Simulation summary

## PdNiCu4 [P4/mmm]
DFT (r2SCAN) results
V/N: 11.9 Å^3/atom

## Y₃NiAl₃Ge₂ [P31m], Ga-for-Ge substitution (Ga(Ge)), sublattice concentration 1/6
DFT (r2SCAN) results
substitutional energy: 0.28 eV

## BaTiNiAs₂ [I4̄m2], (100) surface, film thickness 8.0 Å
DFT (PBEsol) results
remark: doubtful
work function φ: 3.86 eV

## ordered In₀.₄Al₀.₆P₀.₆As₀.₄ [Imm2]
DFT-LDA results
conduction-band effective mass: 0.11 m0

## ZnCd₃Hg₂O₆ [Cm]
DFT (PBEsol) results
V/N: 14.2 Å^3/atom

## La₄PoTe₃ [Pm3̄m], neutral La vacancy defect (v(La)) (next to 2 Po and 4 Te), calculated in a cell of 32 atoms
DFT (r2SCAN) results
electronic density of states near the Fermi level (within about 0.4 eV): 0.649 states/eV per atom

## Ti₄BTe₂ [I4/m], neutral Ti on the Te site (Ti(Te)), calculated in a cell of 28 atoms
DFT (r2SCAN) results
mean radial shift ⟨Δr⟩ of the defect's first neighbours (negative if inward): -0.066 Å
maximum displacement of a host atom from its unrelaxed position: 0.391 Å

## La₂AgAuGa₄ [Amm2]
hybrid DFT (HSE06) results
K0: 76 GPa

## PtSn₂Nb₂S₁₀ [Cm], free-standing 2D crystal, 1L
r2SCAN+D3(BJ) results
remark: doubtful: the gap is so narrow that the bands may be crossed or inverted
calculated minimum direct band gap: 0.250 eV

## A15 V₃Sb [Pm3̄n], Sn-for-Sb substitution (Sn(Sb)), sublattice concentration 1/8
DFT (r2SCAN) results
substitutional energy: 0.61 eV

## TiGeTe₄ [Cmc2₁], free-standing 2D crystal, 1L
rVV10 results
calculated E_gap: 0.42 eV

## BaHg2 [Imma], Ga substituting for Hg, 1 in 16
DFT (r2SCAN) results
substitutional energy: 0.19 eV